Task: estimate the r2SCAN+SOC result for holes in Li14N6O3P2 in P-3.
Answer: Seebeck coefficient at 900 K (doping 1e+18 per cm³) 850 μV/K, Seebeck coefficient at 900 K (doping 1e+19 per cm³) 652 μV/K, Seebeck coefficient at 900 K (doping 1e+20 per cm³) 453 μV/K and Seebeck coefficient at 900 K (doping 1e+21 per cm³) 252 μV/K

Task: estimate the DFT (r2SCAN) result for Ag2PdO2 in Immm.
Answer: rms displacement at 298 K (O, a) 0.111 Å, rms displacement at 298 K (O, b) 0.126 Å and rms displacement at 298 K (O, c) 0.128 Å